Simulation summary

When glassy Si28Te58Se14 is calculated with r2SCAN with HSE06's shift (remark: a learned potential made the glass; this method failed a lab check: Tauc gap, between like materials), the theoretical E_Tauc is 1.18 eV.
When glassy Si0.89B0.06Al0.05O0.873N0.714 is calculated with r2SCAN with HSE06's shift (remark: a learned potential made the glass), the theoretical E_Tauc is 5.42 eV and the optical constant n at 633 nm is 1.720.